Simulation summary

crystal  method  volume expansion caused by the dopant [Å3]  energy left over after taking out the dopant atom [eV]  residual volume change after dopant removal (absolute value) [Å3]
B_Si at the a-Ti₀.₃₃Si₀.₆₇/Si contact (sample 3, plane 1, site 2, neighbours: 1 Ti, 4 Si)  DFT-r2SCAN  -18.5  0.0011  0.078
Sb substituting for Ge in the film of an amorphous Ti₀.₃₃(Si,Ge)0.67 contact on Si₀.₅Ge₀.₅ (site 1, 1 Ti and 4 Ge neighbors, sample 2)  DFT-r2SCAN  5.04  -0.00077  0.067
P in a void of the film (site 3, with 2 Ti, 2 Ge and 2 Si as neighbours) at a contact of amorphous Ti0.50(Si,Ge)0.50 on Si0.5Ge0.5, sample 17  DFT-r2SCAN  7.86  0.00064  0.31
S for Si in plane 4 (site 8, with 4 Si as neighbours) at a contact of amorphous Ti0.50Si0.50 on Si, wide sample 7  DFT-r2SCAN  1.15  0.0028  0.061
substitutional As on Si site 1 of plane 1, with 4 Si nearest neighbors, in sample 3 of an amorphous Ti₀.₃₃Si₀.₆₇ contact to Si  DFT-r2SCAN  1.48  0.00072  0.10
substitutional B on Ge site 3 (4 Ti and 3 Si neighbors) in the amorphous Ti₀.₅₀(Si,Ge)0.50 contact film on Si₀.₅Ge₀.₅ (wide sample 3)  DFT-r2SCAN  -16.9  0.00029  0.20
substitutional Sn on Si site 4 of plane 3, with 4 Si nearest neighbors, in sample 14 of an amorphous Ti₀.₅₀Si₀.₅₀ contact to Si  DFT-r2SCAN  8.14  -2e-05  0.24
Se for Si in the film (site 1, with 4 Ti and 1 Si as neighbours) at a contact of amorphous Ti0.50Si0.50 on Si, sample 1  DFT-r2SCAN  1.24  0.00044  0.016
amorphous Ti₀.₃₃(Si,Ge)0.67 contact on Si₀.₅Ge₀.₅ (sample 4) with the Ge atom at site 4 of layer 2 (coordinated to 1 Ti, 3 Ge and 1 Si) replaced by Ga  DFT-r2SCAN  -0.947  0.00060  0.13
Al_Si at the a-Ti₀.₅₀Si₀.₅₀/Si contact (sample 23, plane 1, site 1, neighbours: 1 Ti, 4 Si)  DFT-r2SCAN  -0.334  -0.00011  0.0023